DFT results

compound	symmetry	case	theory	remark	result
orthorhombic distrontium germanide	-	-	MS2	-	hole eff. mass (directional harmonic avg.) 0.298 m0
In2Ga3As3Sb2	R3m	-0.75% uniaxial strain along [0001]	HSE06	-	calculated bandgap energy 0.0 eV
NbCrMo4	Cmmm	-	SevenNet-0 (machine-learned potential)	-	G_H 33.21 GPa; isotropic Young's modulus in the Voigt–Reuss–Hill (VRH) scheme 94.65 GPa; ν_H 0.425; longitudinal sound velocity v_l (polycrystalline) 5.230 km/s; polycrystalline transverse sound velocity 1.891 km/s; Debye temperature from elastic constants 255.1 K
TiRhCoGa	F-43m	-	r²SCAN	not the ground state	magnetization M 0.3 Bohr magnetons per atom